Calculated properties

r2SCAN+D3(BJ) predicts that Mo3ReS6Te2 in Cm has a shortest Re–neighbor distance in the first coordination shell of 2.359 angstrom and a maximum first-shell bond length around rhenium of 2.394 angstrom.